## W (Im-3m), randomly placed F atoms on W sites, 12.0 per 100 lattice sites
PBEsol results
remark: the lattice partly rebuilt itself on relaxing
shortest F–F distance: 2.15 Å
d_min(F–W): 2.01 Å
shortest W–W distance: 2.48 Å